Simulation summary

Task: estimate the PBE-D3 result for Zr in FER-type silica with 0 Ge.
Answer: CH3CN binding energy (BE) 111 kJ mol⁻¹, volumetric mass density 1.84 g/cm3 and largest free sphere diameter 4.1 Å